The (112̄0) face of Al₄CoRhRu₂ (R3m) (8.3 Å film) was studied in DFT (LDA), where its DOS within ~0.2 eV of E_F equals 0.841 states/eV per atom.
Within DFT-PBEsol, Ga₃Sc₉O₂ (P3̄m1) is found to have a DOS within ~0.4 eV of E_F of 0.828 states/eV per atom.
Within DFT (LDA), Sr4SnO6 (R-3c) is found to have an enthalpy of formation of -2.85 eV/atom.
Within DFT-PBEsol, Co substituting for Cu in Cu3AsS4 (P-43m) (1 in 12) (remark: doubtful) is found to have a net spin magnetic moment per cell of 1.91 μB.
A two-dimensional (2D) nanosheet of As₂Se₃ (arsenic(III) selenide) (C2/m) (2 layers) was studied in rev-vdW-DF2, where its ionization potential (IP) equals 5.38 eV.
Within DFT-PBEsol, a (100)-oriented film of Ni₃Ru₄ (about 8 Å thick ({221} on the underlying cubic axes), with Fe for the outermost Ru) is found to have an average distance from each atom to its closest neighbor of 2.437 Å, a thickness between the outermost atoms of 7.510 Å and a distance from a substituted site to the nearest host atom in the film of 2.365 Å.
Within SCAN, I substituting for Te in BeTe (P42/mnm) (1 in 16) (remark: doubtful: it includes the strain energy of another functional's geometry) is found to have a substitution energy E_sub of 2.05 eV.
La_Y in Pd₇Y (Fm3̄m) (1 in 4) was studied in GAM, where its DOS within ~0.4 eV of E_F equals 1.136 states/eV per atom.
Within DFT (r2SCAN), the (101) surface of TaMoN (P4/nmm) (5.7 Å film) is found to have a workfunction of 4.55 eV.
Within r2SCAN+SOC, the (100) surface of MoIr8 (I4/mmm) (16.3 Å film) (remark: doubtful: it includes the strain energy of another functional's geometry) is found to have a specific surface energy of 3.20 J m-2.
Within DFT (r2SCAN), Zn_Sn⁰ (site 1 of 3) in Sn₄Zn₃AgCa₂ (P4̄m2) (30-atom cell, from the pure elements) (remark: doubtful) is found to have a defect formation enthalpy ΔH_f of -0.12 eV.
Na2CdSiS4 (I-42m) was studied in PET-OMAD-S (machine-learned potential), where its B_0 equals 32 GPa.